First-principles data

## wurtzite AlN (P6_3mc, no. 186), defect pair of O incorporated on the N sublattice and Ga incorporated on the Al sublattice, charge 0, spin 1/2, about Cs symmetry, nucleus: Al with 4 N at 1.89 to 1.90 Å, 5.34 Å from the atom with the most spin, mean of 2 alike
r2SCAN on HSE06 geometries results
remark: this charge is never the stable one
quadrupole coupling constant C_Q(²⁷Al): 1.44 MHz
net spin within the atom's Voronoi cell: 0.003 electrons

## alpha-Al2O3, defect pair of Mg incorporated on the Al sublattice and La incorporated on the Al sublattice, charge 0, spin 1/2, about C1 symmetry, nucleus: Al with 6 O at 1.85 to 1.97 Å, 1.86 Å from the atom with the most spin
r2SCAN on HSE06 geometries results
quadrupole coupling constant C_Q(²⁷Al): 2.26 MHz
net spin within the atom's Voronoi cell: -0.004 electrons